Q: What does rigid-ion Morse (force field) give for pyrochlore Gd₂Sn₂O₇ (-1.5% biaxial strain in the (001) plane)?
A: The total energy per atom referenced to zero strain is 6.093 meV per atom and the average in-plane stress (σxx + σyy)/2 (tensile > 0) is -4.973 GPa.

Task: estimate the DFT (PBEsol) result for trigonal LiCaGaAs₂ (P3m1, no. 156) (-3.6% biaxial strain in the (0001) plane, other dimensions held).
Answer: total energy per atom referenced to zero strain 25.01 meV per atom and average in-plane stress (σxx + σyy)/2 (tensile > 0) -5.621 GPa

Q: What does PET-OMat-S (machine-learned potential) give for Rb2AgMnF6 (Fm-3m) (-0.8% uniaxial strain along [111])?
A: The total energy per atom referenced to zero strain is 0.135 meV per atom and the uniaxial stress (tension positive) is -0.331 GPa.

Task: estimate the PET-OMat-S (machine-learned potential) result for Hg4Cr2As3I3 (Pm) (+1.5% biaxial strain in the (100) plane).
Answer: total energy per atom referenced to zero strain 1.245 meV per atom and average in-plane stress (σxx + σyy)/2 (tensile > 0) 0.390 GPa

Q: What does DFT (PBE) give for tetragonal SrZrO₃ (-0.8% uniaxial strain along [001])?
A: The total energy per atom referenced to zero strain is 0.881 meV per atom and the uniaxial stress (tension positive) is -2.358 GPa.

Task: estimate the DFT-LDA result for trigonal ordered GaTe₀.₂₅Se₀.₇₅ (P3m1, no. 156) (+0.75% uniaxial strain along [11-20]).
Answer: total energy per atom referenced to zero strain 0.359 meV per atom and uniaxial stress (tension positive) 0.623 GPa

Task: estimate the SevenNet-0 (machine-learned potential) result for tetragonal MnCoNi₆ (P4/mmm, no. 123) (+1.6% biaxial strain in the (001) plane, other dimensions held).
Answer: total energy per atom referenced to zero strain 6.677 meV per atom and average in-plane stress (σxx + σyy)/2 (tensile > 0) 5.856 GPa

Q: What does DFT (PBE) give for frohbergite (FeTe₂) (-1% uniaxial strain along [010])?
A: The total energy per atom referenced to zero strain is 1.447 meV per atom and the uniaxial stress (tension positive) is -2.179 GPa.

Task: estimate the DFT (PBEsol) result for trigonal ordered Mg₀.₅Zn₀.₅O (P3m1, no. 156) (+1% biaxial strain in the (0001) plane).
Answer: total energy per atom referenced to zero strain 1.171 meV per atom and average in-plane stress (σxx + σyy)/2 (tensile > 0) 1.541 GPa

Q: What does MACE-MPA-0 (machine-learned potential) give for tetragonal Ni₅Pd₃ (I4/mmm, no. 139) (+0.5% biaxial strain in the (001) plane)?
A: The total energy per atom referenced to zero strain is 0.382 meV per atom and the average in-plane stress (σxx + σyy)/2 (tensile > 0) is 0.948 GPa.

Q: What does SevenNet-l3i5 (machine-learned potential) give for trigonal Ga₃Al₃As₅Sb (P3m1, no. 156) (-1.5% biaxial strain in the (10-10) plane)?
A: The total energy per atom referenced to zero strain is 3.791 meV per atom and the average in-plane stress (σxx + σyy)/2 (tensile > 0) is -1.641 GPa.

Task: estimate the PET-MAD-S 1.6 (machine-learned potential) result for tetragonal Ag₂AlInTe₄ (I4̄, no. 82) (+1.6% biaxial strain in the (001) plane).
Answer: total energy per atom referenced to zero strain 2.030 meV per atom and average in-plane stress (σxx + σyy)/2 (tensile > 0) 0.625 GPa

Task: estimate the r2SCAN meta-GGA result for Co2InSb (P21) (-1.5% uniaxial strain along [001]).
Answer: total energy per atom referenced to zero strain 1.421 meV per atom and uniaxial stress (tension positive) -1.883 GPa

Task: estimate the MACE-MPA-0 (machine-learned potential) result for monoclinic Co₃NiGe₂ (Pm, no. 6) (+4.5% shear strain between [100] and [010]).
Answer: total energy per atom referenced to zero strain 5.974 meV per atom and shearing stress 3.624 GPa

Q: What does r2SCAN meta-GGA give for TaNb2P3 (Fdd2) (+1.5% shear strain between [010] and [001])?
A: The total energy per atom referenced to zero strain is 1.238 meV per atom and the shearing stress is 1.678 GPa.

Q: What does MACE-MPA-0 (machine-learned potential) give for cubic FeNi₂O₄ (Fd3̄m, no. 227) (+1% biaxial strain in the (001) plane)?
A: The total energy per atom referenced to zero strain is 1.346 meV per atom and the average in-plane stress (σxx + σyy)/2 (tensile > 0) is 2.042 GPa.